DFT results

According to DFT (r2SCAN), CuInS2 (R3m) has a perceptual lightness L* of 57, a color coordinate a* of 2, a b* (CIELAB color) of -1 and a C* (CIELAB color) of 2.

According to DFT (r2SCAN), Ti6PtSn (Pm-3) has a perceptual lightness L* of 80, a color coordinate a* of 4, a b* (CIELAB color) of 7 and a C* (CIELAB color) of 8.